| Formula | Case | Method | Remark | Binding energy of the Ru 3d5/2 photoemission line (zero at the Fermi level, calibrated using one measured line) [eV] | E_B(Ru 3d5/2) − E_B(substrate Ru 3d5/2) [eV] |
|---|---|---|---|---|---|
| (0001) surface of ruthenium with every fcc hollow occupied by one hydrogen atom | surface Ru atom (bonded to 3 H and 9 Ru, and to Si of the adsorbate; 0.1 Å above the adsorbate-free surface's top heavy atom) beside intact adsorbed SiH2(NEt2)2, areal coverage of 0.63 per square nanometer | PBEsol ΔSCF on r²SCAN+rVV10 geometries | its lab check passed, but had no case like this; at best metastable, as a reacted form is lower | 279.78 | -0.22 |